DFT results

1. Fm-3m Ir(100) on P63mc ZnO(11-20): r2SCAN+rVV10 (remark: this method failed a lab check: work of separation) interfacial work of separation 2.12 J/m2
2. LaRhO3(001)/tetragonal BaTiO3(110): r2SCAN+rVV10 interfacial work of separation 3.07 J/m2, d_min (film–substrate) 1.98 Å, interfacial dipole energy -0.0505 eV
3. TaO2(100)/GeAsSe(001): r2SCAN+rVV10 (remark: this method failed a lab check: work of separation) interfacial work of separation 0.228 J/m2
4. P4/nmm LaOF(100) on P21/c LaTaO4(100): r2SCAN+rVV10 interfacial work of separation 2.06 J/m2, d_min (film–substrate) 2.35 Å, interfacial dipole energy -1.15 eV
5. Au(111)/WSe2(0001): r2SCAN+rVV10 (remark: this method failed a lab check: work of separation) interfacial work of separation 0.649 J/m2
6. P-3m1 ZrS2(0001) on Pm-3m TlBr(110): r2SCAN+rVV10 interfacial work of separation 0.281 J/m2, d_min (film–substrate) 3.35 Å, interfacial dipole energy -0.0581 eV
7. CrO2(110)/Pr(0001): r2SCAN+rVV10 interfacial work of separation 5.08 J/m2, d_min (film–substrate) 2.21 Å, contact potential difference V_CPD 2.93 eV
8. AgCl(100)/MgB7(010): r2SCAN+rVV10 interfacial work of separation 1.85 J/m2, d_min (film–substrate) 1.90 Å, interfacial dipole energy 0.800 eV
9. TbAs(100)/NaCl(100): r2SCAN+rVV10 (remark: this method failed a lab check: work of separation) interfacial work of separation 0.282 J/m2
10. P-3m1 La2O3(0001) on I4/mmm SnF4(001): r2SCAN+rVV10 interfacial work of separation 0.299 J/m2, d_min (film–substrate) 2.66 Å, interfacial dipole energy -1.63 eV
11. CaI2(0001)/LaBr3(10-10): r2SCAN+rVV10 interfacial work of separation 0.147 J/m2, d_min (film–substrate) 3.79 Å, interfacial dipole energy -0.173 eV
12. Cu(110)/tetragonal GeO2(110): r2SCAN+rVV10 (remark: this method failed a lab check: work of separation) interfacial work of separation 1.44 J/m2
13. PrMg(100)/As2Te3(100): r2SCAN+rVV10 (remark: this method failed a lab check: work of separation) interfacial work of separation 3.06 J/m2
14. Pd(110)/Co2B(101): r2SCAN+rVV10 interfacial work of separation 4.47 J/m2, d_min (film–substrate) 2.11 Å, contact potential difference V_CPD 0.385 eV
15. 2L-CuInP2Se6: r2SCAN+rVV10 (remark: this method failed a lab check: work of separation) work of adhesion 0.292 J/m2
16. RbLuO2(10-14)/RbTmO2(10-14): r2SCAN+rVV10 interfacial work of separation 1.58 J/m2, d_min (film–substrate) 2.24 Å, interfacial dipole energy -0.140 eV